Task: estimate the an independent-particle absorption spectrum (r2SCAN, shifted to G0W0's gap) result for Pt₂GaSbS₂ (P2₁) (gap: G0W0, wavelength: 248, thickness: 500).
Answer: calculated blueshift of the optical absorption onset from the electronic band gap 0.56 eV, 248 nm refractive index 2.42 and birefringence Δn at 248 nm 0.355

Task: estimate the PBEsol result for HfZnAl2 (P4/mmm).
Answer: volume 16.2 A^3/atom

Q: What does r2SCAN give for LuSe₂ (P2₁/c)?
A: The spectral bandwidth of optical hyperbolicity is 0.00 eV, the chroma C* is 18, the lightness L* is 71, the CIE a* is 0.00, the colour coordinate b* is 18 and the solar absorptivity of a planar surface is 54 %.

Task: estimate the HSE06 result for half-Heusler ScNiSb.
Answer: largest eigenvalue of the κl tensor at 300 K (HSE06 + BTE) 14.43 W/m-K

Q: What does r2SCAN, from the Fermi surface give for Ho₂Al (Pnma)?
A: The direction-averaged plasma frequency is 2.52 eV.

Task: estimate the r2SCAN result for Hf₆N₅ (C2/m).
Answer: shear modulus G 136 GPa and elastic modulus 344 GPa

Task: estimate the r2SCAN result for Mg2RuPtIn2 (P42/nnm).
Answer: density 7.68 g/cc, energy above the convex hull of competing phases 46 meV atom⁻¹, cohesive energy 3.80 eV per atom and DOS at the Fermi level 0.20 per eV per atom

Task: estimate the r2SCANh result for Cd2Sn2GeTe3Se2 (R3m).
Answer: formation energy from the elements -0.39 eV per atom